DFT results

Formula, Symmetry, Case, Method, Remark, Result
tetragonal TiTaB2, I4_1md, -, DFT-r2SCAN, -, atomic volume 10.9 Å^3/atom
rhombohedral ZnTiMoO6, R3, "gap: own, wavelength: 532, thickness: 500", "r2SCAN with independent particles and r2SCANh's gap, where absorption reaches 1 per μm", "by direct transitions alone, 0.04 eV above the indirect gap", optical absorption edge taken at α = 1 μm⁻¹ 4.22 eV
YGe3, Cmcm, -, DFT (LDA), -, K_0 89 GPa
LiCuB3N3I2, P2, -, r2SCAN+rVV10, -, computed band gap 3.01 eV